When orthorhombic Cu₂Ta [Immm] is calculated with r2SCAN meta-GGA, the density of states within about 0.2 eV of the Fermi level is 0.314 states/eV per atom, the mean Fermi velocity is 5.421 10⁵ m/s, the Drude plasma energy (mean over directions) is 4.884 eV and the resistivity times mean free path, ρλ (mean over directions) is 15.33 10⁻¹⁶ Ω m².

When Ca2RhCuGa [Imm2] is calculated with DFT (PBEsol), the elastic Debye temperature is 294.3 K.